We ran GGA-PBEsol on BeZnTe2 [P3m1] and found that its elastic Debye temperature θD is 265.0 K.
We ran GGA-PBEsol on MgVO2 [C2/m] and found that its elastic Debye temperature θD is 749.7 K.
When lithium gallium selenide [I-42d] is calculated with N12, the elastic Debye temperature θD is 246.7 K.
When ordered CdSnS1.5Se0.5 [Cm] is calculated with GGA-PBEsol, the elastic Debye temperature θD is 164.3 K.